DFT results

[DFT-HSE06] F on O's site in amorphous InGaZnO4 of low density (5.24 g/cm³), at an O site originally bonded to Ga at 1.82 Å, In at 2.15 Å, In at 2.19 Å (remark: a learned potential made the glass; not checked against measurements; one site in one model): Fermi level, counted upwards from the conduction band minimum, at which the ion takes two electrons and parts into a neutral O vacancy and a distant ion (charge +1) = 0.57 eV